First-principles data

| compound | symmetry | functional | remark | theoretical band gap [eV] |
|---|---|---|---|---|
| manganese(IV) fluoride (MnF$_4$) | C2/c | r2SCAN+U+rVV10 | - | 1.98 |
| C$_6$H$_{14}$N$_8$O$_{10}$S | C2/c | hybrid DFT (HSE06) | - | 4.38 |
| Ca3Pt3Ga8 | C2/m | DFT (r2SCAN) | - | 0.00 |
| SrNpP$_2$O$_8$ | Cmce | hybrid DFT (HSE06) | - | 3.81 |
| Na2In2B2P4O16(OH)2 | P21/c | hybrid DFT (HSE06) | - | 6.39 |
| CsTmSiS4 | P2_12_12_1 | hybrid DFT (HSE06) | 4f levels left out | 3.99 |
| Ti$_3$Y$_4$O$_{12}$ | P$\bar{1}$ | hybrid DFT (HSE06) | - | 4.47 |
| SnSr$_4$I$_4$ | C2/m | hybrid DFT (HSE06) | - | 0.70 |